DFT results

| formula | theory | remark | result |
|---|---|---|---|
| GaN(110) (F-43m)/Ca₃SiO(001) (Pnma) stack | r2SCAN+rVV10 with HSE06 band edges | - | barrier height for holes going from GaN to Ca₃SiO -2.31 eV; barrier height for electrons going from Ca₃SiO to GaN 0.14 eV |
| AuSn(10-11) (P6₃/mmc) grown on MgSe₂(100) (Pa-3) | r2SCAN+rVV10 | - | shortest distance across the interface 2.54 Å; interface dipole potential step ΔV 0.27 eV |
| junction between Hg₀.₆₈₇₅Cd₀.₃₁₂₅S₀.₈₁₂₅Se₀.₁₈₇₅ and MgSe grown on GaSb(001) | HSE06+SOC | - | barrier height for electrons going from Hg₀.₆₈₇₅Cd₀.₃₁₂₅S₀.₈₁₂₅Se₀.₁₈₇₅ to MgSe 2.002 eV; barrier height for holes going from Hg₀.₆₈₇₅Cd₀.₃₁₂₅S₀.₈₁₂₅Se₀.₁₈₇₅ to MgSe 0.787 eV; calculated energy gap of Hg₀.₆₈₇₅Cd₀.₃₁₂₅S₀.₈₁₂₅Se₀.₁₈₇₅ 0.574 eV; calculated energy gap of MgSe 3.363 eV |
| Cu(111) deposited on AlN(10−10) | r2SCAN+rVV10 | this method failed its lab check | ideal work of separation 2.03 J/m2; W_adh (upper limit 2 × metal surface energy) 2.03 J/m2; contact angle (CA) 84 degrees |
| Si₃Ge(112) (P-4m2) [diamond structure (110)] grown on SiC(110) (F-43m) | r2SCAN+rVV10 | - | ideal work of separation 3.29 J/m2; shortest distance across the interface 1.88 Å; interface dipole potential step ΔV 0.18 eV |
| YPt2 on Si(110) | r²SCAN | - | specific interfacial energy -0.04 J/m2 |
| InAlAs₂(110) covered by Mo₃Os | r²SCAN | - | specific interfacial energy 1.25 J/m2 |
| P42/mnm MgF2(110) on Fm-3m TaN(100) | r2SCAN+rVV10 | an idealized interface; this method failed its lab check | inverse interface capacitance with both electronic and lattice screening -4.2 m²/F; EOT increase with ions allowed to relax -1.5 Å |